DFT results

Q: What does r2SCAN+rVV10, from the optical spectrum give for Lu₂H₃Br₂ (R-3m, no. 166)?
A: The Drude plasma frequency is 2.92 eV.